1. amorphous Ge21As21Se30S28 (at.%): r2SCAN meta-GGA (remark: a learned potential made the glass) static dielectric constant 8.48